Computed values

Calculations on the reaction O-Nb(OEt)4* + H2O → O-Nb(OH)(OEt)3* + EtOH (co-reactant's ligand exchange; following O-H* + Nb(OEt)5 → O-Nb(OEt)4* + EtOH; the grafted Nb is bonded to one O and one OH of the surface) on α-cristobalite SiO₂(101) with a single-silanol density of 4.9 nm⁻² (lateral cell size 1.63 nm²) with HSE06-D3(BJ)//r2SCAN+rVV10 (remark: not checked against measurements) yield an E_ads before reaction (negative = bound) of -0.81 eV, an energy of the separated products relative to the separated reactants of 0.49 eV, an E(separated products) − E(separated reactants) at the best site found of 0.08 eV, a relative energy of the adsorbed product state before desorption (separated reactants = 0) of -0.77 eV and an energy change on desorption of the product molecule (adsorbed → gas) of 1.26 eV.
Calculations on an Ag-for-La substitution (Ag_La) in bixbyite La₂O₃ (Wyckoff position 24d, coordinated by 6 O at an average distance of 2.45 Å) with r2SCAN with HSE06 band edges (remark: a charge may not be stable; such peaks were too low in GaN) yield an emission peak energy for radiative electron capture in charge state -1 of 1.77 eV.
Calculations on antisite S on the Zn sublattice (S_Zn) in zinc-blende ZnS (N↑ − N↓ equivalent to 0 μB at q = 0 and 1 μB at q = -1) with HISS (remark: a lower electronic state was found; the carrier changes its orbital on the way; from an extrapolated curve; such barriers missed their lab check, and real ones can be far lower) yield a classical electron capture barrier at charge 0 from the configuration coordinate diagram of 0.01 eV.
With r2SCAN+rVV10//rev-vdW-DF2, we obtain for the reaction SiCl4* → SiCl3* + Cl* on Si-terminated tetragonal MoSi2(112) precovered with 1.8 C6H6 per nm² (1.65 nm² cell) (remark: the same calculation in rev-vdW-DF2 missed its lab check on clean surfaces' barriers) an energy barrier for the surface reaction from the adsorbed initial state of 0.81 eV and a transition-state energy referenced to the vapour-phase reactant of 0.26 eV.
With LAK on r2SCAN geometries, we obtain for In2O3 (Ia-3) with B on 6.25% of the In sites (1.9×10²¹ cm⁻³) (periodic array of neutral dopants, site beside 6 O, at the undoped r2SCAN lattice, site symmetry 1, no spin-orbit coupling) (remark: the same calculation in HSE06 missed its lab check; another form is close in energy, and other methods may prefer it; other states lie between the host-like edges) a computed energy gap change due to doping, between the band edges of host character of 0.002 eV.
With DFT (r2SCAN), we obtain for an O atom (bonded to 1 Ga and 2 Zn; 3.58 Å from the defect) at interstitial H (charge +1; as a hydroxyl; nearest metals Ga at 2.4 Å, Zn at 2.4 Å, Ga at 2.6 Å, Ga at 3.1 Å and Ga at 3.3 Å) in amorphous Ga-Zn oxide (Ga:Zn = 2:1) (remark: not checked against measurements; a learned potential made the glass; without the cell's charged background, about 0.2 eV higher per unit of positive charge; with the core hole its sign may differ) an O 1s binding energy shift in the initial-state approximation, relative to the O mean in the pristine film of -0.20 eV and an initial-state O 1s core-level binding energy shift relative to the same atom in the defect-free structure of 0.14 eV.
Calculations on the band of the bend of CH bonded to two C and O (mixed with the C-C stretch of CH3 bonded to C; the lower in wavenumber of 2 such; one mode per cell) at the reacting site after the step AlMe2(OiPr) → AlMe(OiPr)* + Me* on pristine Mo(110) (A_cell = 1.1 nm²) with DFT (PBEsol) (remark: such values missed their lab check in r2SCAN+rVV10; the product may have lower forms) yield a band position (harmonic approximation) of 1245 cm^-1.
Calculations on a surface Hf atom (bonded to 4 O and 2 F, and to Cl of the adsorbate; 0.9 Å below the adsorbate-free surface's top heavy atom) beside reacted SiCl4 (split into Cl3Si (on Hf and O) and Cl (on Hf)) on fluorinated monoclinic HfO₂(001) surface with 7.6 bridging F atoms per nm² (adsorbed at an areal density of 0.95/nm²) with HSE06 ΔSCF on r2SCAN+rVV10 geometries (remark: its lab check passed, but had no case like this; one of several forms of this termination; the surface is metastable, as it has a lower form; other products may be lower; less sure for a transition metal in a compound) yield a Hf 4f7/2 core-level shift with respect to the substrate line of 0.66 eV.
With r2SCAN+rVV10, we obtain for a short-circuited TiN(111)/Al₀.₆₇Sc₀.₃₃N(0001)/TiN(111) capacitor with a wurtzite film and Ti-terminated electrodes (8 cation planes thick, ordered alloy with zigzag chains of the rarer cation, rock-salt TiN strained to fit the film, abrupt single-domain model, with 1/3 N removed and 1/3 O added for each outermost cation at its top interface, polarized away from the top interface, at the interface that the polarization points away from) (remark: not checked against measurements; the electrode is strained by up to 5.6%) an interfacial Al–Ti contact density (Al in the film, Ti in the electrode) of 14.5 per nm², a min. contact length (film Al to electrode Ti) of 2.61 Å, a mean contact distance between the film's aluminum and the electrode's titanium atoms of 2.88 Å, an interfacial Sc–Ti contact density (Sc in the film, Ti in the electrode) of 14.5 per nm², a min. contact length (film Sc to electrode Ti) of 2.67 Å and a mean contact distance between the film's scandium and the electrode's titanium atoms of 3.16 Å.
Calculations on F on O's site next to F on O's site in θ-Al2O3 (space group C2/m) (charge +1, spin 1/2, on the O site with 3 Al at a mean 1.83 Å and the O site with 3 Al at a mean 1.79 Å, about C1 symmetry, nucleus: Al with 3 O at 1.75 to 1.80 Å and 1 F at 1.98 Å, 2.71 Å from the atom with the most spin) with r2SCAN on HSE06 geometries (remark: this charge is never the stable one; the isotropic part lacks core polarization) yield an isotropic ²⁷Al HFCC of 360 MHz and a ²⁷Al dipolar hyperfine coupling b (A∥ = a_iso + 2b) of 22.0 MHz.
With r2SCAN on HSE06 geometries, we obtain for a Mn-for-Ga substitution complexed with the F interstitial (Mn_Ga–Fᵢ) in hexagonal GaN (charge state -1, S = 2, approximately Cs symmetry) a total spin population on the F atoms of 0.01 electrons, a total spin population on the Ga atoms of 0.09 electrons, a total spin population on the Mn atoms of 3.69 electrons and a total spin population on the N atoms of 0.21 electrons.
Calculations on F on O's site next to Ga on In's site in bixbyite In2O3 (space group Ia-3) (in its lowest form at each charge) with DD-r2SCAN (remark: not checked against measurements) yield a lowest eigenvalue of the elastic dipole tensor in charge state +1, with the Fermi level at the VBM (positive for lattice expansion) of -8.1 eV, a P2 (principal elastic dipole components ordered P1 ≤ P2 ≤ P3, positive = expansive), q = +1, EF = E_VBM of -6.9 eV and a maximum eigenvalue of the elastic dipole tensor Pij for q = +1 and EF = E_VBM (positive = expansive) of -6.7 eV.
Calculations on a Si dangling bond (backed by two Si and one Ge, a model of the Pb1 centre) with added Br near the interface of SiO2 on Si0.75Ge0.25(001) strained to Si (1.0 Å into the Si0.75Ge0.25 from interface 1) with hybrid DFT (HSE06) (remark: one site in one model; shallow levels aren't counted; a lower structure may be missing; its depth differs with its charge) yield an equilibrium defect charge state across the full band gap of Si₀.₇₅Ge₀.₂₅ of 0.00 e.
With r2SCAN-D4//ωB97X-D3(BJ), we obtain for the gas-phase electron-impact process YCl₃·thf + e⁻ → YCl₃ + thf⁺ + 2 e⁻ (thf: tetrahydrofuran) (remark: not checked against measurements) a 0 K thermochemical limit for the reaction of 10.47 eV.
With PBEsol on HSE06 geometries, we obtain for a C-for-Si substitution complexed with a Hf-for-Si substitution (C_Si–Hf_Si) in beta-Si₃N₄ (charge -1, spin 1/2, about Cs symmetry, nucleus: Si with 4 N at 1.69 to 1.73 Å, 2.68 Å from the atom with the most spin) (remark: the isotropic part lacks core polarization) an isotropic hyperfine constant a(²⁹Si) of -95.5 MHz and a ²⁹Si anisotropic hyperfine parameter b (with A∥ = a + 2b) of -5.82 MHz.
With r2SCAN ΔSCF on r2SCAN+rVV10 geometries, we obtain for an Al atom (in C2H6Al; bonded to 2 C, and to 4 W of the surface) of the adsorbed product of the step AlHMe2 → AlMe2* + H* on bare W(110) surface (adsorbed at an areal density of 0.88/nm²) (remark: its lab check passed, but had no case like this; its calibration, in a metal, may not carry over; the product may have lower forms) an Al 2p3/2 BE (vs. EF, one-point calibration to experiment) of 72.24 eV.